Calculated properties

crystal; case; functional; remark; Hill bulk modulus [GPa]; Hill shear modulus [GPa]
tetragonal (P42/nmc) Hf0.5Zr0.5O2 with Mg on 9.38% of the cation sites and compensating vacancies on 4.69% of the O sites; stress-free, one quasi-random Zr15Hf14Mg3O61 cell; r2SCAN+rVV10; not checked against measurements; 202; 75
Pca21-phase HfO2 doped with 3.12% Y and 3.12% Sc (cation-site basis) and containing 1.56% compensating O vacancies (O-site basis); stress-free, one quasi-random Hf30YScO63 cell; r2SCAN meta-GGA; not checked against measurements; 216; 110
polar orthorhombic (Pca21) Hf0.5Zr0.5O2 with Ge on 3.12% of the cation sites; stress-free, one quasi-random Zr16Hf15GeO64 cell; DFT-LDA; not checked against measurements; 224; 111
polar orthorhombic (Pca21) Hf0.5Zr0.5O2 with Sn on 12.5% of the cation sites; stress-free, one quasi-random Hf14Zr14Sn4O64 cell; r2SCAN+rVV10; not checked against measurements; 182; 108
lanthanum- and fluorine-doped tetragonal ZrO2 (space group P42/nmc) with La on 6.25% of the cation sites and F on 3.12% of the anion sites; stress-free, one quasi-random Zr30La2O62F2 cell; r2SCAN+rVV10; not checked against measurements; 187; 67
polar orthorhombic HfO2 (space group 29) with cation-site La at 6.25% and compensating O vacancies on 1.56% of the O sublattice; stress-free, one quasi-random Hf30La2O63 cell; DFT-LDA; not checked against measurements; 220; 107
polar orthorhombic Hf0.75Zr0.25O2 (space group 29) with cation-site Ba at 3.12% and compensating O vacancies on 1.56% of the O sublattice; stress-free, one quasi-random Hf23Zr8BaO63 cell; DFT (PBEsol); not checked against measurements; 201; 103
Hf0.5Zr0.5O2 in the polar orthorhombic Pca2_1 phase; stress-free, one quasi-random Hf16Zr16O64 cell; DFT (PBEsol); not checked against measurements; 215; 109
polar orthorhombic (Pca21) ZrO2 with Gd on 12.5% of the cation sites and Ta on 12.5% of the cation sites; stress-free, one quasi-random Zr24Gd4Ta4O64 cell; HSE06 hybrid DFT; "not checked against measurements; uncertain, as one strain is very soft"; 148; 89
Yb-doped monoclinic Hf0.5Zr0.5O2 (P21/c) with Yb on 12.5% of cation sites and charge-compensating vacancies on 3.12% of O sites; stress-free, one quasi-random Hf14Zr14Yb4O62 cell; r2SCAN+rVV10; not checked against measurements; 195; 89
tetragonal (P42/nmc) Hf0.5Zr0.5O2 with Y on 3.12% of the cation sites and Ta on 3.12% of the cation sites; stress-free, one quasi-random Hf15Zr15YTaO64 cell; r2SCAN+rVV10; not checked against measurements; 190; 53
polar orthorhombic Hf0.25Zr0.75O2 (space group 29) with cation-site Sr at 3.12% and compensating O vacancies on 1.56% of the O sublattice; stress-free, one quasi-random Zr24Hf7SrO63 cell; DFT-LDA; not checked against measurements; 216; 104